Calculated properties

Crystal	Case	Method	Remark	Result
gaseous Ir(iPr-amd)(CO)2	name: dicarbonyl(N,N'-diisopropylacetamidinato)iridium	G0W0@ωB97X-D3(BJ)//ωB97X-D3(BJ)	not checked against measurements	binding energy of occupied level 31 (counted from the highest, with levels of like energy grouped) 22.4 eV; binding energy of occupied level 32 (counted from the highest, with levels of like energy grouped) 23.7 eV; binding energy of occupied level 33 (counted from the highest, with levels of like energy grouped) 23.8 eV; binding energy of occupied level 34 (counted from the highest, with levels of like energy grouped) 25.2 eV; binding energy of occupied level 35 (counted from the highest, with levels of like energy grouped) 27.0 eV; binding energy of occupied level 36 (counted from the highest, with levels of like energy grouped) 29.4 eV
gaseous Cu(acac)(PMe3)	name: (acetylacetonato)(trimethylphosphine)copper	G0W0@ωB97X-D3(BJ)//ωB97X-D3(BJ)	not checked against measurements	binding energy of occupied level 31 (counted from the highest, with levels of like energy grouped) 30.4 eV